Computed values

Calculations on BaPd2Sb2 (space group I4/mmm) with DFT (r2SCAN) yield a total solar absorptance of a smooth, flat surface of 48 %, a negative of the ratio of the real to the imaginary part of the permittivity at 633 nm of 0.11, a 633 nm reflectivity of 50 %, a light transmittance τ$_{v}$ of a layer of thickness 10 nm under daylight illumination of 38 % and a reflectance difference between polarizations at 633 nm of 21 points. Calculations on InSr$_{2}$ (space group Pnma) with DFT (r2SCAN) yield a total solar absorptance of a smooth, flat surface of 47 %, a negative of the ratio of the real to the imaginary part of the permittivity at 555 nm of 0.55, a 555 nm reflectivity of 58 %, a light transmittance τ$_{v}$ of a layer of thickness 10 nm under daylight illumination of 35 %, a reflectance difference between polarizations at 555 nm of 22 points and an ω$_{p}$,mid/ω$_{p}$,max (principal values) of 0.69. With DFT (r2SCAN), we obtain for SrLaSi3 (space group Cmcm) a total solar absorptance of a smooth, flat surface of 49 %, a negative of the ratio of the real to the imaginary part of the permittivity at 300 nm of 0.22, a 300 nm reflectivity of 49 %, a light transmittance τ$_{v}$ of a layer of thickness 10 nm under daylight illumination of 44 %, a reflectance difference between polarizations at 300 nm of 19 points and an ω$_{p}$,mid/ω$_{p}$,max (principal values) of 0.51. With r2SCAN+rVV10, we obtain for SnCdPt (space group F-43m) a total solar absorptance of a smooth, flat surface of 25 % and an ω$_{p}$,mid/ω$_{p}$,max (principal values) of 1. With DFT (r2SCAN), we obtain for Ta$_{2}$Se$_{3}$ (space group P2$_{1}$/m) a total solar absorptance of a smooth, flat surface of 60 %, a light transmittance τ$_{v}$ of a layer of thickness 200 nm under daylight illumination of 0.0 %, a 633 nm reflectivity of 35 %, a negative of the ratio of the real to the imaginary part of the permittivity at 633 nm of 0.00 and a reflectance difference between polarizations at 633 nm of 2 points. With DFT (r2SCAN), we obtain for Pt$_{3}$OsZr$_{2}$Sc$_{2}$ (space group Pn-3m) a total solar absorptance of a smooth, flat surface of 40 %, a negative of the ratio of the real to the imaginary part of the permittivity at 633 nm of 0.10, a 633 nm reflectivity of 49 %, a light transmittance τ$_{v}$ of a layer of thickness 10 nm under daylight illumination of 36 %, a reflectance difference between polarizations at 633 nm of 0 points and an ω$_{p}$,mid/ω$_{p}$,max (principal values) of 1. With r2SCAN+rVV10, we obtain for Th$_{2}$RbSe$_{6}$ (space group Immm) a total solar absorptance of a smooth, flat surface of 68 %, a negative of the ratio of the real to the imaginary part of the permittivity at 633 nm of 0.00, a 633 nm reflectivity of 24 %, a light transmittance τ$_{v}$ of a layer of thickness 200 nm under daylight illumination of 25 % and a reflectance difference between polarizations at 633 nm of 11 points. With DFT (r2SCAN), we obtain for AlMgSi (space group Pnma) a total solar absorptance of a smooth, flat surface of 33 %, a negative of the ratio of the real to the imaginary part of the permittivity at 300 nm of 1.34, a 300 nm reflectivity of 75 %, a light transmittance τ$_{v}$ of a layer of thickness 10 nm under daylight illumination of 18 %, a reflectance difference between polarizations at 300 nm of 4 points and an ω$_{p}$,mid/ω$_{p}$,max (principal values) of 0.88. With r2SCAN+rVV10, we obtain for TlPd$_{6}$Te$_{2}$ (space group I4mm) a total solar absorptance of a smooth, flat surface of 37 %, a negative of the ratio of the real to the imaginary part of the permittivity at 633 nm of 0.35, a 633 nm reflectivity of 62 %, a light transmittance τ$_{v}$ of a layer of thickness 10 nm under daylight illumination of 23 % and a reflectance difference between polarizations at 633 nm of 6 points. With DFT (r2SCAN), we obtain for Li$_{7}$Ge$_{2}$ (space group Cmmm) a total solar absorptance of a smooth, flat surface of 53 %, a negative of the ratio of the real to the imaginary part of the permittivity at 555 nm of 0.00, a 555 nm reflectivity of 52 %, a light transmittance τ$_{v}$ of a layer of thickness 10 nm under daylight illumination of 22 %, a reflectance difference between polarizations at 555 nm of 12 points and an ω$_{p}$,mid/ω$_{p}$,max (principal values) of 0.57. Calculations on BeIr$_{5}$Mg$_{2}$B$_{2}$ (space group P4/mbm) with DFT (r2SCAN) yield a total solar absorptance of a smooth, flat surface of 40 %, a negative of the ratio of the real to the imaginary part of the permittivity at 633 nm of 0.11, a 633 nm reflectivity of 48 %, a light transmittance τ$_{v}$ of a layer of thickness 10 nm under daylight illumination of 39 %, a reflectance difference between polarizations at 633 nm of 5 points and an ω$_{p}$,mid/ω$_{p}$,max (principal values) of 0.52. Calculations on In$_{9}$Pt$_{13}$ (space group C2/m) with DFT (r2SCAN) yield a total solar absorptance of a smooth, flat surface of 39 %, a negative of the ratio of the real to the imaginary part of the permittivity at 633 nm of 0.30, a 633 nm reflectivity of 59 %, a light transmittance τ$_{v}$ of a layer of thickness 10 nm under daylight illumination of 30 %, a reflectance difference between polarizations at 633 nm of 7 points and an ω$_{p}$,mid/ω$_{p}$,max (principal values) of 0.86.